| Crystal | Symmetry | Case | Functional | Remark | Result |
|---|---|---|---|---|---|
| AgAuAl₂O₄ | P6̄m2, #187 | - | sX-LDA | - | calculated minimum direct band gap 3.425 eV |
| CsIrS₂ | P3̄m1, #164 | - | DFT (LDA) | - | enthalpy of formation -0.93 eV atom⁻¹ |
| TiIr₄Al₃ | I4/mmm, #139 | - | DFT-r2SCAN | without LO-TO splitting | maximum zone-center phonon frequency (no LO-TO splitting) 417 cm-1 |
| Mg₄IrCu₃ | P4/mmm, #123 | - | DFT (LDA) | - | average volume per atom 14.4 Å^3/atom |
| ordered PbSnSeTe₀.₅S₀.₅ | Cm, #8 | uniaxial strain ε = +0.8% along [010] | DFT-HSE06 | - | unit-cell parameter a 14.54 Å; cell length b 4.365 Å; c 7.471 Å; crystallographic density Dx 6.878 g/cc; mean nearest-neighbour distance 2.909 Å; distance from tellurium to the closest atom in its first coordination shell 3.034 Å |
| YTiN₂ | R3̄m, #166 | - | DFT-HSE06 | - | lowest optical-branch frequency at the BZ center (negative for an imaginary mode) 174.7 cm-1 |
| ScSi | Cmcm, #63 | at the lattice parameters of YSi | AM05 | - | average DOS within approximately ±0.2 eV of the Fermi level 0.603 states/eV per atom; ⟨vF⟩ 3.777 10⁵ m/s |
| YAuO₂ | R3̄m, #166 | - | DD-RSH-CAM | - | energy at which optical absorption first reaches 10 per micrometre 4.473 eV; reflectivity R(λ = 589 nm) 13.91 %; real part of the complex refractive index at 589 nm 2.190; imaginary part of the refractive index at 589 nm 0.000; real part of the complex refractive index at 193 nm 1.573; imaginary part of the refractive index at 193 nm 0.921 |
| TlGaSSe | P63mc | - | DFT (LDA) | - | average volume per atom 24.4 Å^3/atom |
| Zn₆MgS₆Se | R3m, #160 | - | PET-OMat-S (machine-learned potential) | - | average volume per atom 21.1 Å^3/atom |
| Ba₂Sr₂P₂O | I4/mmm, #139 | biaxially strained by +1% in the (001) plane | DFT-r2SCAN | - | energy difference ΔE with respect to the unstrained lattice 2.061 meV per atom; half-trace of the in-plane stress tensor (compression negative) 1.135 GPa |
| HfV₂S₄Se₂ | P3̄m1, #164 | at the lattice parameters of TiV₂S₄Se₂ | r²SCAN+rVV10 | without LO-TO splitting | maximum zone-center phonon frequency (no LO-TO splitting) 378 cm-1 |
| W4S3Se5 | P3m1 | -1.2% biaxial strain in the (0001) plane | rVV10 | - | average volume per atom 19.9 Å^3/atom |
| Zr₃WSi₂ | Fmm2, #42 | - | DFT-HSE06 | - | lowest optical-branch frequency at the BZ center (negative for an imaginary mode) 115.2 cm-1 |
| NbRh2Zn | P4/mmm | on the lattice of MoRh2Zn | optB86b-vdW | - | average DOS within approximately ±0.2 eV of the Fermi level 0.715 states/eV per atom; ⟨vF⟩ 5.527 10⁵ m/s |
| Ag3Pd5Ni2 | Pm | - | DFT-PBEsol | - | average nearest-neighbor distance around Pd (CN = 12) 2.749 Å; average nearest-neighbor distance around Ag (CN = 12) 2.743 Å |